First-principles data

triclinic Hg2CrO5 (P-1) by r²SCAN+U+rVV10, harmonic => lowest optical phonon frequency at Γ from r2SCAN+U (negative if imaginary) 43 cm⁻¹, ω_max(Γ) (r2SCAN+U, no LO-TO splitting) 937 cm⁻¹, r2SCAN+U frequency of the lowest cell-doubling zone-boundary phonon (imaginary modes listed as negative) 12 cm⁻¹, wavenumber of the largest imaginary mode at the r²SCAN+U level (written as negative, 0 if absent) 0 cm⁻¹, highest lattice vibrational frequency from r2SCAN with a Hubbard U correction 974 cm⁻¹, centroid of the r2SCAN+U phonon DOS 337 cm⁻¹